Computed values

compound	symmetry	case	functional	remark	result
Si(100)(2×1) with H–Si–Si–H dimers after replacement of H by I to a coverage of 0.8 × 10¹⁴ atoms/cm²	-	recoil ejection of SiI from the surface, COM kick to SiI along the outward normal, E$_{recoil}$ = 33.0 eV, 3 Si-Si bonds to slab, group's Si at depth 2.29 Å from topmost atom, A$_{cell}$ = 1.18 nm², T = 0 K, one run	r2SCAN molecular dynamics	-	magnetic moment summed over the atomic spheres of the SiI at 8.33 fs 0.00 Bohr magnetons; magnetic moment summed over the atomic spheres of the SiI at 16.8 fs 0.00 Bohr magnetons; magnetic moment summed over the atomic spheres of the SiI at 25.36 fs 0.00 Bohr magnetons; magnetic moment summed over the atomic spheres of the SiI at 34.02 fs 0.00 Bohr magnetons; magnetic moment summed over the atomic spheres of the SiI at 42.8 fs 0.00 Bohr magnetons; magnetic moment summed over the atomic spheres of the SiI at 51.72 fs 0.00 Bohr magnetons
reaction cyclo[CCHCHCHCHCH]* → cyclo[CCCHCHCHCH]* + H* on Ru/Si-terminated CsCl-type RuSi(110) precovered with 12.3 Si per nm²	-	in-plane cell area 0.97 nm²	harmonic transition-state theory on r2SCAN+rVV10//rev-vdW-DF2	the same calculation in rev-vdW-DF2 missed its lab check on clean surfaces' barriers; the barrier may be too high, as the path starts above the reactants' lowest state; the surface itself rearranges	log10 of the reverse rate coefficient in s⁻¹ per surface site at 300 °C, for unit coverages of the reacting species 0.7
substitutional zirconium on an titanium site in a-Ti$_{42}$Si$_{8}$N$_{50}$	-	average over sites	RPBE on r2SCAN geometries	not checked against measurements; a learned potential made the glass; other atoms move most in some hops; sites were chosen for an easy hop of the host's atom	Q − Q$_{self}$ for the vacancy hop, with Ti as the self-diffusing atom (barrier difference less binding) -0.23 eV
otherwise clean Si(001)-2×1, with its top layer of Ge	-	reaction CH2* → CH* + H* (decomposition of an adsorbed fragment; the group's H moves to a surface Ge atom that is three or more bonds from its site) bridging neighbouring atoms of two dimers in one row (Ge and Ge), 2.36 nm² cell	HSE06-D3(BJ)//r2SCAN+rVV10	a state with two lone dangling bonds may have a lower, spin-polarized form; its k-points omit Γ, so the gap may be too wide; the surface rearranged as it relaxed	computed gap between the highest occupied and lowest unoccupied levels of the thin slab bearing the adsorbed products (surface states included) 0.99 eV
ZnO(0001) (wurtzite, hydroxylated, 5.6 bridging OH/nm²)	-	surface Zn atom (bonded to 3 O, and to O of the adsorbate; 1.4 Å below the adsorbate-free surface's top heavy atom) beside the adsorbed product of the step OH* + MeOH → OMe* + H2O, at a coverage of 0.92/nm²	r2SCAN ΔSCF on r2SCAN+rVV10 geometries	the slab has an unscreened polarization field; the slab's own field lowers the top's lines by roughly 0.2 eV against the substrate's; the product may have lower forms	Zn 2p3/2 relative binding energy (substrate line set to zero) 0.26 eV; Zn 2p3/2 initial-state shift vs. the substrate line 0.17 eV
protonolysis reaction Ta(CH$_{3}$)$_{3}$Cl$_{2}$ + CH$_{3}$C(O)OH → Ta(CH$_{3}$C(O)O)(CH$_{3}$)$_{2}$Cl$_{2}$ + CH$_{4}$ in the gas phase	-	-	ωB97M-V//ωB97X-D3(BJ)	this method missed its lab check on transition metals' reaction enthalpies	enthalpy change of the reaction at 298 K -157.7 kJ mol⁻¹; ΔG$_{rxn}$ (100 °C, 1 bar) -146.4 kJ mol⁻¹; ΔG$_{rxn}$ (200 °C, 1 bar) -143.2 kJ mol⁻¹; ΔG$_{rxn}$ (300 °C, 1 bar) -139.9 kJ mol⁻¹; ΔG$_{rxn}$ (400 °C, 1 bar) -136.5 kJ mol⁻¹
AlN(10$\bar{1}$0) with 1 ML NH$_{2}$ atop surface Al and 1 ML H atop surface N (one per site)	-	band of the N-H stretch of weakly hydrogen-bonded NH bonded to Al and Hf (one mode per cell) at the reacting site after the step N-H* + Hf(NMe2)4 → N-Hf(NMe2)3* + HNMe2, in-plane cell area of 0.9 nm²	rev-vdW-DF2	not checked against measurements; the product may have lower forms	infrared intensity per cell for polarization perpendicular to the surface 0.9 km/mol
zinc-blende ZnS	F-43m	C on S's site	r2SCAN with HSE06 band edges	a charge may not be stable; an unsure finite-size correction; the host's gap may be too narrow	trap level E$_{t}$ − E$_{v}$ (+4/+3) 0.05 eV; trap depth E$_{c}$ − E$_{t}$ (+4/+3) 3.33 eV
bare monoclinic HfO2(001)	-	ordered monolayer of the carboxylic acid C8H8O2 (R-COOH → RCOO* + H*, R = benzyl, H* on a surface anion), 2.53 molecules per nm², 2 per cell	optB88-vdW on rev-vdW-DF2 geometries	this kind of calculation missed its lab check; such changes were mostly too negative; the surface may rebuild to a lower form; includes a rearrangement of the surface	change in work function after coating, taken as the vacuum-level step with band bending neglected -1.52 eV
decomposition of surface-bound CH$_{3}$CH$_{2}$I to surface-bound CH$_{2}$CH$_{2}$I and H on Ru(0001) with 9.8 coadsorbed O atoms per nm²	-	in-plane cell area 1.02 nm²	RPBE//rev-vdW-DF2	the barrier may be too high, as the path starts above the reactants' lowest state; any barrier to entering the layer is left out	transition-state energy relative to the gas-phase reactant 1.55 eV
the reaction CH3C(CH2)NCHCHNC(CH3)CH3* → CH3C(CH3)NCHCHN* + CH3CCH2* on Al-terminated NiAl(100)	-	-	r2SCAN+rVV10//rev-vdW-DF2	the same calculation in rev-vdW-DF2 missed its lab check; the barrier may be too low, as DFT didn't follow the whole path	barrier height from the adsorbed reactant to the transition state 0.81 eV
single Bi adatom at a close-packed step on the Ag(100) surface	-	-	transition-state theory on RPBE with r2SCAN+rVV10's prefactor	the same calculation in r2SCAN+rVV10 missed its lab check on barriers	rate constant k(25 °C) per path for descent of the step by hopping 0.00011 s⁻¹; rate constant k(100 °C) per path for descent of the step by hopping 0.19 s⁻¹; rate constant k(250 °C) per path for descent of the step by hopping 1000 s⁻¹; rate constant k(400 °C) per path for descent of the step by hopping 120000 s⁻¹
(111) facet of SrF$_{2}$	-	top Sr atom (originally bonded to 7 F) carrying 2 OiPr (the surface has 2 F fewer), surface area of 1.29 nm² per cell	r2SCAN+rVV10	-	atomic charge of Sr from Bader analysis 1.70 e; combined Bader charge of the ligands -1.64 e; outward displacement Δz of the strontium atom 0.04 Å; smallest bond length linking the strontium atom to the surface 2.49 Å; CN of Sr to the surface (remaining bonds, excluding ligands) 5
amorphous Ga-Zn-O with Ga:Zn = 1:1	-	Zn atom (with a share of the trapped electrons; neighbours O at 1.98, 1.98 and 2.28 Å; nearest metal Ga at 2.38 Å; 2.39 Å from the defect) at interstitial H (charge -1; as a hydroxyl; nearest metals Ga at 2.3 Å, Zn at 2.4 Å, Zn at 2.6 Å, Zn at 2.7 Å and Zn at 2.9 Å)	DFT (r2SCAN)	a learned potential made the glass; metals trap two of the electrons	additional s electron count in the atom's sphere compared with its defect-free value 0.08
substitutional lithium on an ruthenium site in a-Ru$_{37}$Ta$_{37}$N$_{26}$	-	average over sites	DFT (r2SCAN)	a learned potential made the glass	Bader charge of Li 0.84 e; atoms-in-molecules (AIM) volume of Li 3.0 Å^3; atomic magnetic moment of Li 0 Bohr magnetons; d$_{min}$(Li–X), X = any neighbouring atom 2.31 Å
4H-SiC	P63mc	O on C's site next to Ti on Si's site, 4H polytype, charge -1, spin 1/2, on the hexagonal site of C and the quasi-cubic site of Si, about Cs symmetry, nucleus: Ti with 1 O at 2.04 Å, 3 C at 2.07 to 2.30 Å and 1 Si at 2.61 Å, part of the defect and with the most spin	DD-PBE0 on HSE06 geometries	-	atomic spin population (Voronoi partitioning) 0.794 electrons